Computed values

With r²SCAN+rVV10, we obtain for Tb3HfS6 (P21/m) an E_f of -2.26 eV/atom.

With r²SCAN+rVV10, we obtain for In2Sc3Te6 (C2/m) an E_f of -1.06 eV/atom.